DFT results

trigonal ScMn3Pb2 (space group No. 164) was studied in LDA (remark: not the ground state; doubtful: it includes the strain energy of another functional's geometry), where its mixing enthalpy with respect to P63/mmc Sc2Pb and P63/mmc Mn2Pb equals -154.6 meV atom⁻¹.